First-principles data

* Pt3Ag in I4/mmm, No. 139, Cd on the Ag site (Cd_Ag), 1 out of 8: optB88-vdW (remark: doubtful: it includes the strain energy of another functional's geometry) substitution energy -0.91 eV
* TiPd4Au3 in C2/m, No. 12, Ni on the Au site (Ni_Au) (next to 4 Au and 8 Pd), 1 out of 12: hybrid DFT (HSE06) (remark: doubtful: it includes the strain energy of another functional's geometry) substitution energy 0.92 eV
* chalcopyrite silver indium telluride, Y on the Ag site (Y_Ag), 1 out of 8: hybrid DFT (HSE06) (remark: doubtful) substitution energy -0.33 eV
* chalcopyrite zinc silicon arsenide, Te on the As site (Te_As), 1 out of 16: DFT (PBEsol) substitution energy 1.20 eV
* Ba2TiSnO6 in Pmm2, No. 25, S on the O site (S_O) (site 1 of 5), 1 out of 24: DFT (PBEsol) substitution energy 3.74 eV
* monoclinic Ba2BiTaO6, Mg on the Bi site (Mg_Bi), 1 out of 4: DFT-LDA (remark: doubtful: it includes the strain energy of another functional's geometry) substitution energy -2.82 eV
* Au5AgGa in P4/mmm, No. 123, Al on the Ga site (Al_Ga), 1 out of 4: r2SCAN+SOC (remark: doubtful: it includes the strain energy of another functional's geometry) substitution energy -0.62 eV
* Cu2CdSiS2Se2 in C2, Ga substituting for Cd, 1 in 4: DFT (PBEsol) substitution energy 0.73 eV
* LiLaC2N4 in P21/m, No. 11, Cd on the Li site (Cd_Li), 1 out of 4: DFT-LDA (remark: doubtful: it includes the strain energy of another functional's geometry) substitution energy 4.25 eV
* Ba3CaNi in R-3m, Zn substituting for Ni, 1 in 7: DFT (r2SCAN) substitution energy -0.20 eV
* B2 PdAl in Pm-3m, No. 221, Ni on the Pd site (Ni_Pd), 1 out of 16: DFT-LDA (remark: doubtful: it includes the strain energy of another functional's geometry) substitution energy 0.56 eV
* Sn2Ge7Si7 in Pm, No. 6, Al on the Sn site (Al_Sn) (next to 3 Ge and 1 Si), 1 out of 4: DFT (PBEsol) substitution energy -0.08 eV
* Bi2Si3O9 in P6_3/m, no. 176, Ir at the Bi position, 1/4 substitution: r2SCAN+rVV10 (remark: doubtful: it includes the strain energy of another functional's geometry) substitution energy 4.60 eV
* Mg2Zn2STe3 in Pm, No. 6, I on the S site (I_S), 1 out of 4: hybrid DFT (HSE06) (remark: doubtful) substitution energy 2.33 eV
* YSc2AlN4 in Cmmm, No. 65, P on the N site (P_N) (next to 1 Al, 4 Sc and 1 Y), 1 out of 16: r2SCAN+SOC substitution energy 3.30 eV
* pentamolybdenum trisilicide (Mo5Si3) in C2/c, No. 15, Mg on the Mo site (Mg_Mo) (15-fold site), 1 out of 20: r2SCAN+D3(BJ) substitution energy 1.01 eV
* Sr6S5Se in C2/m, No. 12, Lu on the Sr site (Lu_Sr) (site 1 of 2), 1 out of 24: DFT (PBEsol) (remark: doubtful) substitution energy 0.75 eV
* CuSn2GaO4 in C2/m, No. 12, S on the O site (S_O) (next to 1 Ga and 3 Sn), 1 out of 16: DFT (r2SCAN) substitution energy 3.22 eV
* strontium aluminum niobate (Sr2AlNbO6) in Fm-3m, No. 225, Hf on the Nb site (Hf_Nb), 1 out of 4: MS1 (remark: doubtful: it includes the strain energy of another functional's geometry) substitution energy 0.23 eV
* W4MoS10 in R3m, I substituting for S (site 5 of 10), 1 in 30: PET-MAD-S 1.6+D3(BJ) (machine-learned potential) substitution energy 1.82 eV
* Hf3Zr5N8 in R-3m, No. 166, Cl on the N site (Cl_N) (next to 3 Hf and 3 Zr), 1 out of 16: hybrid DFT (HSE06) substitution energy 4.54 eV
* Ca3AsP2 in P-62m, No. 189, Si on the As site (Si_As), 1 out of 6: hybrid DFT (HSE06) (remark: doubtful: it includes the strain energy of another functional's geometry) substitution energy 2.29 eV
* hexagonal germanium dioxide, Fe on the Ge site (Fe_Ge), 1 out of 9: DFT (r2SCAN) (remark: doubtful: two programs disagree under PBEsol) substitution energy 2.33 eV
* SrScPt2In in I-4m2, No. 119, Hg on the In site (Hg_In), 1 out of 5: r2SCAN+SOC substitution energy 0.56 eV
* Sn5Ge5Si2 in P3m1, Pb substituting for Ge (site 1 of 5), 1 in 15: r2SCAN+rVV10+SOC substitution energy 0.65 eV
* 6H-BaFeO3, Si on the O site (Si_O) (site 1 of 2), 1 out of 18: DFT (PBEsol) (remark: doubtful) substitution energy 2.03 eV
* In2AsSb in P4/nmm, No. 129, S on the As site (S_As), 1 out of 8: DFT (r2SCAN) substitution energy -0.46 eV
* YPtSn in P31m, No. 157, La on the Y site (La_Y), 1 out of 9: DFT (PBEsol) substitution energy 0.23 eV
* HfNb2Ti3C6 in C2/m, Cl substituting for C (site 2 of 2), 1 in 18: DFT (r2SCAN) (remark: doubtful) substitution energy 1.23 eV
* Sc6As5Te in C2/m, No. 12, Ga on the Sc site (Ga_Sc) (site 2 of 2), 1 out of 18: hybrid DFT (HSE06) (remark: doubtful: it includes the strain energy of another functional's geometry) substitution energy 3.75 eV
* Bi3Se4 in R-3m, No. 166, Ca on the Bi site (Ca_Bi) (site 2 of 2), 1 out of 12: r2SCAN+D3(BJ) substitution energy -4.05 eV
* FeGa in R-3m, No. 166, Si on the Ga site (Si_Ga) (site 1 of 3), 1 out of 13: DFT (PBEsol) substitution energy -1.09 eV